crystal  space group  system  functional  remark  formation energy [eV]
rhombohedral Br6 Cs1 Na2 Y1  R3  neutral point defect Br_Na (site 2 of 2), 30-atom cell, from the pure elements  DFT (LDA)  doubtful: it includes the strain energy of another functional's geometry  2.92
rhombohedral Ag6 Au8 Pt1  R3̄  neutral point defect Ag_Au (next to 6 Ag and 7 Au), 30-atom cell, from the pure elements  DFT-PBEsol  -  0.03
orthorhombic Au5 Ta1  Amm2  neutral point defect Vac_Au (site 2 of 5), 36-atom cell, Ta-rich  SG4  doubtful: it includes the strain energy of another functional's geometry  1.52
Hf3TiC4  Pmmm  neutral Ti vacancy, 32-atom cell, from the pure elements  DFT-r2SCAN  -  8.92
trigonal Al4 C1 Hf8 N3  P3̄m1  neutral point defect Vac_N (site 1 of 2), 48-atom cell, from the pure elements  DFT-r2SCAN  -  4.81
triclinic B2 K2 S7  P1̄  neutral point defect Vac_S (site 2 of 4), 44-atom cell, from the pure elements  r²SCAN+rVV10  -  1.14
hexagonal Ba1 La1 Te2  P6₃/mmc  neutral point defect Vac_La, 32-atom cell, from the pure elements  DFT-PBEsol  -  2.27
boron oxide-I  -  neutral point defect Fᵢ, 45-atom cell, B-rich  DFT-PBEsol  -  0.87